Simulation summary

WMoS2Se2 (P-6m2); LDA (remark: doubtful: it includes the strain energy of another functional's geometry); formation energy: -0.86 eV/atom
ThRb<sub>2</sub>F<sub>6</sub> (P-62m); PBEsol (remark: without LO-TO splitting); highest zone-center phonon frequency: 439 cm-1
WC-type VN, under uniaxial strain of +1% in the [1-100] direction; SevenNet-l3i5 (machine-learned potential); energy relative to the unstrained cell: 1.178 meV/atom; uniaxial stress, positive in tension: 4.363 GPa
VZr<sub>2</sub>HfN<sub>4</sub> (Pmm2), under uniaxial strain of +2.4% in the [010] direction; PBE; longest distance from Hf to its first shell of neighbours: 2.312 Å; mean transverse strain: -0.363 %